amorphous TiSi2O6, reaction Si-O + H2O → Si-OH + H-O of one molecule with one Si-O bond, at one 1.64 Å bond picked for a low product, with the attacked Si bonded to 4 O, and the leaving O to 1 Si and 1 Ti at an angle of 140° to the bond | r2SCAN+rVV10 (remark: a learned potential made the glass; other bonds change too) | ZPE correction to the energy of the reactant complex (relative to the isolated molecule and pristine glass) 0.13 eV
amorphous phase of SrTiO3, reaction Sr-O + H2 → Sr-H + H-O of one molecule with one Sr-O bond, single typical site, bond length 2.48 Å, first shell of target Sr: 6 O, of leaving O: 1 Ti and 3 Sr, angles to the bond at O: 99°, 110°, 149° | r2SCAN+rVV10 (remark: a learned potential made the glass; other bonds change too) | ZPE correction to the energy of the reactant complex (relative to the isolated molecule and pristine glass) 0.18 eV
a-SiCN:H (21 at.% H, Si46N32C26H28), reaction Si-H + H2 → Si-H + H2 of one molecule with one Si-H bond, H bound to 1 Si is displaced from Si with 1 H and 3 N ligands, at a single representative 1.46 Å bond | r2SCAN+rVV10 (remark: the glass is a bond-switching model; this glass's gap and easiest reactions may be those of defects) | ZPE correction to the energy of the reactant complex (relative to the isolated molecule and pristine glass) 0.11 eV
amorphous phase of LaAlO3, reaction La-O + H2 → La-H + H-O of one molecule with one La-O bond, at one 2.22 Å bond selected for low product energy, attacked La coordinated by 6 O, leaving O by 3 La, La–O–La angles of 118° and 127° to the breaking bond | r2SCAN+rVV10 (remark: a learned potential made the glass) | ZPE correction to the energy of the reactant complex (relative to the isolated molecule and pristine glass) 0.17 eV
hydrogenated amorphous silicon carbide (SiC:H) with 42% H (modelled as Si40C44H60), reaction Si-H + HBr → Si-Br + H2 of one molecule with one Si-H bond, at one 1.49 Å bond picked for a low transition state, with the attacked Si bonded to 1 H and 3 C, and the leaving H to 1 Si | r2SCAN+rVV10 (remark: the glass is a bond-switching model) | ZPE correction to the energy of the reactant complex (relative to the isolated molecule and pristine glass) 0.04 eV | transition-state ΔZPE with respect to the free molecule and the bare glass 0.01 eV | reaction zero-point correction ΔZPE (vs. free gas and empty glass, by-product outgassed) -0.09 eV
amorphous phase of La2Si2O7, reaction La-O + CH3OH → La-OCH3 + H-O of one molecule with one La-O bond, one bond selected for low TS and product energies, r = 2.16 Å, CN(attacked La) = 6 O, CN(leaving O) = 3 La, angles to the bond at the leaving atom 127° and 138° | r2SCAN+rVV10 (remark: a learned potential made the glass; other bonds change too; the starting state may be no true minimum) | ZPE correction to the energy of the reactant complex (relative to the isolated molecule and pristine glass) 0.07 eV
non-crystalline sp² BN, reaction B-N + H2S → B-SH + H-N of one molecule with one B-N bond, one representative bond, d(B–N) = 1.51 Å, forming ∠B–N–B = 102° and 125°, attacked B bound to 3 N, leaving N to 3 B | r2SCAN+rVV10 (remark: the glass is a bond-switching model) | ZPE correction to the energy of the reactant complex (relative to the isolated molecule and pristine glass) 0.10 eV
amorphous phase of Al2SiO5, reaction Si-O + HCl → Si-Cl + H-O of one molecule with one Si-O bond, at one 1.57 Å bond chosen for a low-energy saddle point, where the Si under attack has 4 O neighbours and the leaving O has 1 Si and 1 Al, its other bond lying at 134° to this one | r2SCAN+rVV10 (remark: a learned potential made the glass; other bonds change too; includes a lasting rearrangement of the glass) | ZPE correction to the energy of the reactant complex (relative to the isolated molecule and pristine glass) 0.06 eV
amorphous In2O3, reaction In-O + NH3 → In-NH2 + H-O of one molecule with one In-O bond, at one 2.15 Å bond picked for a low product, with the attacked In bonded to 6 O, and the leaving O to 4 In at angles of 95°, 103° and 124° to the bond | r2SCAN+rVV10 (remark: a learned potential made the glass) | ZPE correction to the energy of the reactant complex (relative to the isolated molecule and pristine glass) 0.13 eV
amorphous phase of MgSiO3, reaction Mg-O + NH3 → Mg-NH2 + H-O of one molecule with one Mg-O bond, single typical site, bond length 1.96 Å, first shell of target Mg: 4 O, of leaving O: 1 Si and 3 Mg, angles to the bond at O: 90°, 95°, 156° | r2SCAN+rVV10 (remark: a learned potential made the glass; other bonds change too) | ZPE correction to the energy of the reactant complex (relative to the isolated molecule and pristine glass) 0.16 eV
amorphous phase of HfSiO4, reaction Si-O + H2S → Si-SH + H-O of one molecule with one Si-O bond, one selected 1.61 Å bond with a low TS and a low product, the attacked Si bonded to 4 O, the leaving O bonded to 1 Si and 1 Hf at 137° to the bond | r2SCAN+rVV10 (remark: a learned potential made the glass; other bonds change too) | ZPE correction to the energy of the reactant complex (relative to the isolated molecule and pristine glass) 0.09 eV
H12Si108 model of a-Si:H with 10% H, reaction Si-Si + H2S → Si-SH + H-Si of one molecule with one Si-Si bond, reaction at one typical bond 2.41 Å long, with 4 Si around the attacked silicon and 4 Si around the outgoing one, whose remaining bonds lie 90°, 107° and 118° from the reacting bond | r2SCAN+rVV10 (remark: a learned potential made the glass; some cells of the glass have a lower form) | ZPE correction to the energy of the reactant complex (relative to the isolated molecule and pristine glass) 0.05 eV | transition-state ΔZPE with respect to the free molecule and the bare glass -0.05 eV | ZPVE contribution to the reaction energy ΔE_r (w.r.t. the gas-phase reactant and guest-free glass) 0.06 eV